{"compound": "InGa2As3", "space_group": "C2221", "method": "MACE-MPA-0+D3(BJ) (machine-learned potential)", "energy relative to the I-4m2 order [meV/atom]": -1.914}
{"compound": "rhombohedral La2PbHfO6", "space_group": "R-3", "method": "PBE", "calculated smallest direct gap [eV]": 2.756}
{"compound": "cubic Al3GaP4", "space_group": "P-43m", "system": "-1.5% [001] uniaxial strain", "method": "PBEsol", "volume [Å³ per atom]": 20.3}
{"compound": "paratellurite (TeO2)", "system": "-3.6% strain along the [110] axis, no transverse cell relaxation", "method": "PBEsol", "energy relative to the unstrained cell [meV/atom]": 9.191, "uniaxial stress, positive in tension [GPa]": -5.652}
{"compound": "hexagonal VReS2Te2", "space_group": "P-6m2", "method": "PBEsol", "magnetic moment [μB per atom]": 0.14}
{"compound": "rhombohedral SrHfO2F2", "space_group": "R3m", "method": "SevenNet-l3i5 (machine-learned potential)", "formation energy [eV per atom]": -3.56}
{"compound": "Ge2InSbTe5", "space_group": "P3m1", "system": "+3% uniaxial strain along [1-100]", "method": "rev-vdW-DF2", "calculated band gap [eV]": 0.00}
{"compound": "rhombohedral ScBi2AlO6", "space_group": "R3", "system": "(0001) biaxial strain, ε = +1%", "method": "SevenNet-l3i5 (machine-learned potential)", "volume [Å³ per atom]": 12.8}
{"compound": "trigonal RuCoNiSi6", "space_group": "P3m1", "method": "PET-OMat-S (machine-learned potential)", "formation energy [eV per atom]": -0.37}
{"compound": "cubic double perovskite Sr2GaSbO6", "method": "PBEsol", "electron effective mass [electron masses]": 0.19}
{"compound": "PbSe", "system": "free-standing 2D crystal, in-plane uniaxial ε = -0.5%, ⊥ shortest lattice translation", "method": "rVV10", "electron effective mass [electron masses]": 0.13}
{"compound": "tetragonal CdPbSe2", "space_group": "P-4m2", "method": "MACE-MPA-0 (machine-learned potential)", "remark": "doubtful: the cell is unstable against strain in DFT", "elastic constant C11 [GPa]": 39.26, "elastic constant C12 [GPa]": 24.47, "elastic constant C13 [GPa]": 29.69, "elastic constant C33 [GPa]": 43.78, "elastic constant C44 [GPa]": -7.82}
{"compound": "SbSeI", "space_group": "Pnma", "system": "+1% uniaxial strain along [100], other dimensions held", "method": "PBE+D3(BJ)", "calculated smallest direct gap [eV]": 1.376}
{"compound": "PdNb2Te6", "system": "sheet, +0.75% biaxial strain in its plane", "method": "PBEsol", "density of states within about 0.2 eV of the Fermi level [states/eV per atom]": 0.297, "energy relative to the unstrained cell [meV/atom]": 0.736, "mean in-plane stress, positive in tension [N/m]": 0.510}
{"compound": "CuO", "system": "free-standing 2D crystal", "method": "HSE06", "remark": "doubtful: this k-mesh is coarse for a metal", "work function [eV]": 5.36}
{"compound": "trigonal PtVCSn", "space_group": "P3m1", "system": "at a pressure of 12 GPa", "method": "PBE", "lattice constant a [Å]": 3.194, "lattice constant c [Å]": 14.21, "density [g/cm³]": 9.963, "mean distance to the nearest neighbour [Å]": 2.144, "mean distance from the V site to its first shell of neighbours [Å]": 1.922}